Simulation summary

hexagonal CaPdO₃ (space group P6₃22, hexagonal) by r²SCAN -> electron effective mass m* 3.20 m₀
monoclinic Tl₃Sm₂TbS₆ (space group C2/m, monoclinic) by r2SCAN+rVV10 -> electron effective mass m* 0.88 m₀
cubic ZnS by r²SCAN -> electron effective mass m* 0.20 m₀ [expt.: electron mass 0.34 m_e (cubic)]
rhombohedral TaNb(PO₄)₃ (space group R3c, rhombohedral) by r²SCAN -> electron effective mass m* 4.00 m₀
CsNaMnCl4 (space group P21/m) by r2SCAN+U+rVV10 -> electron effective mass m* 0.58 m₀
hexagonal Nd(ClO₄)₃ (space group P6₃/m, hexagonal) by r²SCAN -> electron effective mass m* 1.30 m₀
triclinic Na₂CuAuF₈ (space group P-1, triclinic) by r²SCAN -> electron effective mass m* 9.30 m₀
monoclinic BaAlSbS₄ (space group P2₁/m, monoclinic) by r2SCAN+rVV10 -> electron effective mass m* 1.10 m₀
Sr3CuRhO6 (space group C2/c) by r²SCAN -> electron effective mass m* 7.20 m₀
orthorhombic NbOF₃ (space group P2₁2₁2₁, orthorhombic) by r²SCAN -> electron effective mass m* 1.70 m₀
trigonal Mg₂CdAs₂ (space group P3m1, trigonal) by r²SCAN -> electron effective mass m* 0.21 m₀
trigonal Cs₃Pb₂MgBr₉ (space group P-3m1, trigonal) by r2SCAN+rVV10 -> electron effective mass m* 0.37 m₀